DFT results

rutile GeO2 [P42/mnm], W on Ge's site, charge +1, spin 1/2, about D2h symmetry, nucleus: O with 3 Ge at 1.85 to 1.92 Å, 4.51 Å from the atom with the most spin, mean of 4 alike by r²SCAN on HSE06 geometries -> C_Q(¹⁷O) 7.71 MHz, site spin magnetisation (Voronoi-cell integration) 0.003 electrons
HfSiO4 [I41/amd], B on Si's site next to interstitial H, charge +1, spin 1/2, about C1 symmetry, nucleus: O with 1 Si at 1.63 Å and 2 Hf at 2.09 to 2.33 Å, 2.87 Å from the atom with the most spin by r²SCAN on HSE06 geometries (remark: the sign means little, as η is near 1) -> C_Q(¹⁷O) -2.54 MHz
HfZrO4 [Pc], Mn substituting for Hf, polar orthorhombic phase, Hf and Zr in alternate (001) planes, charge -1, spin 2, about C1 symmetry, nucleus: O with 2 Zr at 2.07 to 2.17 Å, 1 Hf at 2.15 Å and 1 Mn at 2.44 Å, 2.44 Å from the atom with the most spin by r²SCAN on HSE06 geometries -> C_Q(¹⁷O) -1.63 MHz, site spin magnetisation (Voronoi-cell integration) 0.041 electrons
MgO [Fm-3m], B on Mg's site next to Sc on Mg's site, charge -1, spin 1/2, about Cs symmetry, nucleus: O with 5 Mg at 2.05 to 2.21 Å and 1 Sc at 2.13 Å, 2.96 Å from the atom with the most spin by r²SCAN on HSE06 geometries -> C_Q(¹⁷O) -1.25 MHz, site spin magnetisation (Voronoi-cell integration) 0.033 electrons
monoclinic HfO2 [P21/c], Nb substituting for Hf paired with Si substituting for Hf, charge 0, spin 1/2, about C1 symmetry, nucleus: O with 2 Hf at 2.04 to 2.10 Å and 1 Nb at 2.07 Å, 2.07 Å from the atom with the most spin by r²SCAN on HSE06 geometries -> C_Q(¹⁷O) -1.36 MHz, site spin magnetisation (Voronoi-cell integration) 0.032 electrons
α-quartz SiO2 [P3221], Ge on Si's site next to S on O's site, charge -1, spin 1/2, about C1 symmetry, nucleus: O with 1 Si at 1.58 Å and 1 Ge at 1.82 Å, 1.82 Å from the atom with the most spin by r²SCAN on HSE06 geometries (remark: a lower, rearranged state exists) -> C_Q(¹⁷O) -5.69 MHz, site spin magnetisation (Voronoi-cell integration) 0.014 electrons
monoclinic ZrO2, C substituting for O paired with Mg substituting for Zr, charge -1, spin 1/2, on the O site with 3 Zr at a mean 2.09 Å, about C1 symmetry, nucleus: O with 3 Zr at 2.04 to 2.13 Å, 2.81 Å from the atom with the most spin by DD-PBE0 on HSE06 geometries (remark: this charge is never the stable one; the sign means little, as η is near 1) -> C_Q(¹⁷O) 0.84 MHz
β-Ga2O3 [C2/m], Au on Ga's site, charge -1, spin 1/2, on the Ga site with 6 O at a mean 2.00 Å, about C1 symmetry, nucleus: O with 2 Ga at 1.81 to 1.91 Å and 1 Au at 2.15 Å, 2.15 Å from the atom with the most spin by r²SCAN on HSE06 geometries -> C_Q(¹⁷O) 5.27 MHz, site spin magnetisation (Voronoi-cell integration) 0.132 electrons
zircon (ZrSiO4), La substituting for Zr paired with N substituting for O, charge 0, spin 1, about Cs symmetry, nucleus: O with 1 Si at 1.63 Å and 2 Zr at 2.15 to 2.30 Å, 2.59 Å from the atom with the most spin, mean of 2 alike by r²SCAN on HSE06 geometries (remark: the ground state is unsure) -> C_Q(¹⁷O) -2.18 MHz, site spin magnetisation (Voronoi-cell integration) 0.075 electrons